Calculated properties

At the G0W0 from r²SCAN (with r²SCAN's spin-orbit coupling added) level, CsIO3 [R3m] shows a calculated direct QP gap (G₀W₀+SOC) of 5.32 eV and a calculated G0W0+SOC direct–fundamental gap difference of 0.00 eV. According to G0W0 from r²SCAN (with r²SCAN's spin-orbit coupling added), V2SrTl4O8 [P21] has a calculated direct QP gap (G₀W₀+SOC) of 3.95 eV and a calculated G0W0+SOC direct–fundamental gap difference of 0.11 eV. At the G0W0 from r²SCAN (with r²SCAN's spin-orbit coupling added) level, SnMgNa5Sb [R3m] shows a calculated direct QP gap (G₀W₀+SOC) of 0.65 eV and a calculated G0W0+SOC direct–fundamental gap difference of 0.14 eV. According to G0W0 from r²SCAN (with r²SCAN's spin-orbit coupling added), Ba2AsBr [R-3m] has a calculated direct QP gap (G₀W₀+SOC) of 2.25 eV and a calculated G0W0+SOC direct–fundamental gap difference of 0.00 eV. At the G0W0 from r²SCAN (with r²SCAN's spin-orbit coupling added) level, CsSnIBr2 [Pmc21] shows a calculated direct QP gap (G₀W₀+SOC) of 1.91 eV and a calculated G0W0+SOC direct–fundamental gap difference of 0.00 eV. According to G0W0 from r²SCAN (with r²SCAN's spin-orbit coupling added), Tl2AsF5 [Fmm2] has a calculated direct QP gap (G₀W₀+SOC) of 5.75 eV and a calculated G0W0+SOC direct–fundamental gap difference of 0.15 eV. According to G0W0 from r²SCAN (with r²SCAN's spin-orbit coupling added), SnICl [P21/m] has a calculated direct QP gap (G₀W₀+SOC) of 3.59 eV and a calculated G0W0+SOC direct–fundamental gap difference of 0.05 eV. At the G0W0 from r²SCAN (with r²SCAN's spin-orbit coupling added) level, InSiSe3 [R-3] shows a calculated direct QP gap (G₀W₀+SOC) of 2.20 eV and a calculated G0W0+SOC direct–fundamental gap difference of 0.31 eV. According to G0W0 from r²SCAN (with r²SCAN's spin-orbit coupling added), AlTaO4 [I41md] has a calculated direct QP gap (G₀W₀+SOC) of 4.88 eV and a calculated G0W0+SOC direct–fundamental gap difference of 0.00 eV. At the G0W0 from r²SCAN (with r²SCAN's spin-orbit coupling added) level, Ge2TeI2 [P-3m1] shows a calculated direct QP gap (G₀W₀+SOC) of 1.53 eV and a calculated G0W0+SOC direct–fundamental gap difference of 0.00 eV. At the G0W0 from r²SCAN (with r²SCAN's spin-orbit coupling added) level, Hg4SiO4 [I41/a] shows a calculated direct QP gap (G₀W₀+SOC) of 2.66 eV and a calculated G0W0+SOC direct–fundamental gap difference of 0.00 eV. At the G0W0 from r²SCAN (with r²SCAN's spin-orbit coupling added) level, cubic Rb2GeF6 [Fm-3m] shows a calculated direct QP gap (G₀W₀+SOC) of 11.60 eV and a calculated G0W0+SOC direct–fundamental gap difference of 0.00 eV.